compound & system & method & remark & result \\
\hline
pristine α-Al$_{2}$O$_{3}$(0001) & C atom (in C5H7O2; bonded to 3 H and C; one of 2 alike) of reacted acetylacetone (enol) (split into C5H7O2 (on Al) and H (on O)), θ = 0.73 nm⁻² & r2SCAN+rVV10 & other products may be lower & shortest C–H bond length 1.09 Å; C-H bond length (max) 1.10 Å; internuclear distance of the carbon-carbon bond 1.49 Å; Δz above the uppermost heavy atom of the adsorbate-free surface 3.0 Å \\
amorphous SiO2 with 4.1 Si-CH3 per nm² & C atom (in a molecule with no bond to the surface; bonded to 3 H and O; one of 3 alike) of intact adsorbed SiPh(OMe)3, coverage 0.69 per nm² & r2SCAN+rVV10 & one small patch, and a learned potential made the glass & shortest C–H bond length 1.09 Å; C-H bond length (max) 1.10 Å; d_C-O 1.42 Å; Δz above the uppermost heavy atom of the adsorbate-free surface 3.1 Å \\
($\bar{1}$11)-oriented monoclinic HfO$_{2}$ after surface hydroxylation (2.3 × 10¹⁴ terminal and 2.3 × 10¹⁴ bridging OH groups/cm²) & C atom (bonded to 2 H and 2 C; C-C 1.53 to 1.54 Å) of intact adsorbed BuPO3H2, θ = 0.76 nm⁻² & r2SCAN+rVV10 & at best metastable, as a reacted form is lower & shortest C–H bond length 1.09 Å; C-H bond length (max) 1.10 Å; Δz above the uppermost heavy atom of the adsorbate-free surface 3.0 Å \\
Ru(0001)-(2×2) with 0.25 ML of O in hcp sites & C atom (bonded to 3 H and N; one of 6 alike) of intact adsorbed SiH(NMe2)3, θ = 0.99 nm⁻² & r2SCAN+rVV10 & at best metastable, as a reacted form is lower & shortest C–H bond length 1.09 Å; C-H bond length (max) 1.10 Å; d_C-N 1.46 Å; Δz above the uppermost heavy atom of the adsorbate-free surface 3.0 Å \\
bare Mo(110) & C atom (in C4H9S; bonded to 3 H and C) of reacted BuSH (split into C4H9S (on Mo) and H (on Mo)), coverage 0.89 per nm² & r2SCAN+rVV10 & other products may be lower & shortest C–H bond length 1.09 Å; C-H bond length (max) 1.10 Å; internuclear distance of the carbon-carbon bond 1.52 Å; Δz above the uppermost heavy atom of the adsorbate-free surface 4.1 Å \\
bare RuAl(110) & C atom (bonded to 3 H and C) of intact adsorbed BuSH, coverage 1.00 per nm² & r2SCAN+rVV10 & at best metastable, as a reacted form is lower & shortest C–H bond length 1.09 Å; C-H bond length (max) 1.12 Å; internuclear distance of the carbon-carbon bond 1.53 Å; Δz above the uppermost heavy atom of the adsorbate-free surface 3.2 Å \\